- ordered Hf$_{0.75}$Ti$_{0.25}$O$_{2}$(010) surface [Immm, No. 71], 10.0 Å film: LDA average nearest-neighbor distance ⟨d$_{NN}$⟩ 1.944 Å, distance between the top and bottom atomic planes of the slab 9.324 Å, minimum distance between any two atoms 1.832 Å
- C$_{6}$Ta$_{5}$W(010) surface [Cmmm, No. 65], 20.1 Å film: PBE density of states N(E) averaged over approximately E$_{F}$ ± 0.2 eV 0.359 states/eV per atom